Simulation summary

ordered In0.75Ga0.25Te0.25Se0.75, 2D sheet
functional: DFT-PBEsol
alloy formation energy referenced to the corresponding In3GaSe4 and In3GaTe4 sheets: 8.763 meV atom⁻¹

α-Cr2Ti, Ca_Cr, substitution level 1/16
functional: BEEF-vdW
mean density of states in a window of roughly ±0.4 eV centred on EF: 1.017 states/eV per atom

CoAg2Cu in Cm
functional: r²SCAN+rVV10
mean density of states in a window of roughly ±0.4 eV centred on EF: 0.482 states/eV per atom
spin polarisation in the vicinity of the Fermi level: -43.28 %
max. atomic spin moment ms: 2.061 μB

C4Hf2Nb3Ti3 in P3m1, N_C (site 3 of 4), substitution level 1/16
functional: DFT-HSE06
mean density of states in a window of roughly ±0.4 eV centred on EF: 0.514 states/eV per atom

GaO2PS2 in P1, P_Ga^0, relative to the pure elements, supercell of 36 atoms
functional: SCAN+rVV10
remark: doubtful: it includes the strain energy of another functional's geometry
defect formation enthalpy ΔHf: 2.8 eV

MgTl2Cl4 in C2/m, O substituting for Cl (2-fold site), 5% O
functional: DFT-r2SCAN
total spin magnetic moment of the cell: 1 μB
max. atomic spin moment ms: 0.322 μB

Ti3VMoC5 in Cm
functional: DFT-HSE06
mean density of states in a window of roughly ±0.4 eV centred on EF: 0.246 states/eV per atom
mixing energy relative to Ti3V2C5 and Ti3Mo2C5 in the C2/m structure: -1.996 meV atom⁻¹

In3Mg12Rh in P4/mmm
functional: optB88-vdW
mean density of states in a window of roughly ±0.4 eV centred on EF: 0.439 states/eV per atom

ordered In0.5Al0.5P0.5As0.5 (010) surface in Pmm2, 10.2 Å thick film
functional: DFT (LDA)
CBM depth below vacuum: 4.4 eV

S3V2 (10-11) surface in R-3c, 7.0 Å thick film
functional: DFT-r2SCAN
net spin moment: 0.8 μB/atom

NiRhRu4 (11-20) surface in P3m1, 4.0 Å thick film
functional: r²SCAN+rVV10
vacuum work function: 4.5 eV

Co3Pd, slab cut parallel to the (0001) plane, about 8 Å thick, with tungsten in place of the outermost palladium
functional: DFT-HSE06
computed VBM–CBM gap: 0.0 eV

BiIrSc in F-43m, V_Ir^0, supercell of 24 atoms
functional: MS0
mean density of states in a window of roughly ±0.4 eV centred on EF: 0.734 states/eV per atom

ScFe2GeC in Cmcm
functional: DFT-PBEsol
remark: doubtful: it relaxed to a cell whose proportions differ from the given one's by over 8%
mean density of states in a window of roughly ±0.4 eV centred on EF: 0.845 states/eV per atom
spin polarisation in the vicinity of the Fermi level: -16.85 %
arithmetic mean of the Voigt and Reuss shear moduli: 68.17 GPa
E_Hill: 182.1 GPa
largest normal-mode wavenumber at the simulation cell's Brillouin-zone center: 973.5 1/cm
max. atomic spin moment ms: 0.294 μB

Au3In2Pd (100) surface in C2/m, 12.0 Å thick film
functional: DFT-PBEsol
vacuum work function: 4.5 eV

AlCuFe (100) surface in P4/nmm, 4.4 Å thick film
functional: SCAN+rVV10
net spin moment: 1.0 μB/atom

BrClF2K2 in Fmm2
functional: DFT-HSE06
computed VBM–CBM gap: 3.9 eV

Co3Cu in P4/mmm
functional: PET-OMat-S (machine-learned potential)
remark: without LO-TO splitting
highest optical phonon frequency at Γ: 260 1/cm

Au5MgSr (100) surface in I-4m2, 7.1 Å thick film
functional: HSE12
computed VBM–CBM gap: 0.0 eV

Co3NiSi2 in Pmn2_1, Fe_Co (site 2 of 3), substitution level 1/12
functional: DFT-PBEsol
mean density of states in a window of roughly ±0.4 eV centred on EF: 0.853 states/eV per atom
spin polarisation in the vicinity of the Fermi level: -14.39 %
total spin magnetic moment of the cell: 5.296 μB
max. atomic spin moment ms: 0.904 μB

AuCs3Ge4 (100) surface in Pmmn, 7.1 Å thick film
functional: DFT-r2SCAN
CBM depth below vacuum: 1.3 eV

Sn2Sr5, slab cut parallel to the (001) plane, about 8 Å thick, with aluminum in place of the outermost tin
functional: DFT (LDA)
computed VBM–CBM gap: 0.0 eV

Al11As4MgN8 in P3m1, dopants far apart
functional: DFT (LDA)
mean density of states in a window of roughly ±0.4 eV centred on EF: 0.083 states/eV per atom

In4AlAs2Sb3 in Imm2
functional: DFT-HSE06
computed VBM–CBM gap: 0.5 eV